Calculated properties

Formula & Space group & Case & Functional & Result \\
\hline
Mg6SSe5 & C2/m, monoclinic & holes in the valence band & r2SCAN + SOC & maximum S²σ/τ at 300 K 12 ×10¹⁰ W/(m K² s); maximum S²σ/τ at 600 K 34 ×10¹⁰ W/(m K² s); maximum S²σ/τ at 900 K 54 ×10¹⁰ W/(m K² s) \\
BaFScSe2 & P4/mmm, tetragonal & holes in the valence band & HSE06 + SOC & maximum S²σ/τ at 300 K 6.8 ×10¹⁰ W/(m K² s); maximum S²σ/τ at 600 K 26 ×10¹⁰ W/(m K² s); maximum S²σ/τ at 900 K 50 ×10¹⁰ W/(m K² s) \\
Ba2HoO6Sb & Fm-3m, cubic & conduction electrons & r2SCAN + SOC & max. power factor/τ (Seebeck magnitude ≥ 100 μV/K, T = 300 K) 2.6 ×10¹⁰ W/(m K² s); max. power factor/τ (Seebeck magnitude ≥ 100 μV/K, T = 600 K) 18 ×10¹⁰ W/(m K² s) \\
C4H5AgN4S2 & P-1 & holes & HSE06 + SOC & maximum S²σ/τ at 300 K 5.3 ×10¹⁰ W/(m K² s); maximum S²σ/τ at 600 K 4.6 ×10¹⁰ W/(m K² s); maximum S²σ/τ at 900 K 3.9 ×10¹⁰ W/(m K² s) \\
O5TaV & Pnma, orthorhombic & conduction electrons & HSE06 + SOC & maximum S²σ/τ at 300 K 4.7 ×10¹⁰ W/(m K² s); maximum S²σ/τ at 600 K 13 ×10¹⁰ W/(m K² s); maximum S²σ/τ at 900 K 21 ×10¹⁰ W/(m K² s) \\
Ba3Y4O9 & R32 & electrons & r2SCAN + SOC & maximum S²σ/τ at 300 K 11 ×10¹⁰ W/(m K² s); maximum S²σ/τ at 600 K 14 ×10¹⁰ W/(m K² s); maximum S²σ/τ at 900 K 14 ×10¹⁰ W/(m K² s) \\
Ge2O8ScTa & I-4m2, tetragonal & holes in the valence band & r2SCAN + SOC & maximum S²σ/τ at 300 K 17 ×10¹⁰ W/(m K² s); maximum S²σ/τ at 600 K 39 ×10¹⁰ W/(m K² s); maximum S²σ/τ at 900 K 48 ×10¹⁰ W/(m K² s) \\
BaTe2 & I4/mcm, tetragonal & conduction electrons & HSE06 + SOC & maximum S²σ/τ at 300 K 27 ×10¹⁰ W/(m K² s); maximum S²σ/τ at 600 K 75 ×10¹⁰ W/(m K² s); maximum S²σ/τ at 900 K 110 ×10¹⁰ W/(m K² s) \\